Computed values

## CoAgF6 (P-1), (0 1 0) facet, top layer F, then F and F, from the bulk band edges
r²SCAN+U+rVV10 results
valence band maximum below the vacuum level: 9.19 eV

## BaGe7P12 (R-3), (10-11) facet, top layer a half-occupied layer of Ba, then Ge
r2SCAN results
vacuum work function: 4.51 eV